## thorium titanium boride ThTiB₄ [Cmmm, no. 65], on the lattice of ThVB4
r²SCAN results
electronic DOS in a window of about ±0.4 eV centered on the Fermi energy: 0.291 states/eV per atom

## intermetallic MnFePtNi₉ [P4mm, no. 99], -0.8% biaxial strain in the (110) plane
GGA-PBEsol results
electronic DOS in a window of about ±0.4 eV centered on the Fermi energy: 1.102 states/eV per atom
electron spin polarization in an energy window around EF: -36.93 %
highest spin moment of any atom: 3.100 Bohr magnetons
strain energy Es: 2.239 meV per atom
avg. in-plane stress (+ = tension): -3.595 GPa

## Si₅C₇ [Cm, no. 8], +1% biaxial strain in the (010) plane
DFT-LDA results
electronic DOS in a window of about ±0.4 eV centered on the Fermi energy: 0.101 states/eV per atom

## tungsten titanium oxide WTiO₄ [Pmn2₁, no. 31], +3.6% shear strain between [010] and [001]
r²SCAN results
remark: doubtful: the average over energy may be far from the value at the Fermi level itself, and can even change the other way
electronic DOS in a window of about ±0.4 eV centered on the Fermi energy: 0.399 states/eV per atom

## iron tin silicide Fe₂SnSi [P6̄m2, no. 187], at 3 GPa
GGA-PBE results
electronic DOS in a window of about ±0.4 eV centered on the Fermi energy: 0.908 states/eV per atom
electron spin polarization in an energy window around EF: -56.31 %
highest spin moment of any atom: 1.217 Bohr magnetons

## LiNbSO [Pm]
GGA-PBE results
electronic DOS in a window of about ±0.4 eV centered on the Fermi energy: 0.378 states/eV per atom
ΔE relative to the Pmm2 configuration: 26.26 meV per atom

## Al4TiC4 [P-3m1]
rev-vdW-DF2 results
electronic DOS in a window of about ±0.4 eV centered on the Fermi energy: 0.145 states/eV per atom

## NbSSe [P6̄m2, no. 187], P-6m2 order with 5% unlike pairs
r²SCAN results
remark: doubtful
electronic DOS in a window of about ±0.4 eV centered on the Fermi energy: 0.676 states/eV per atom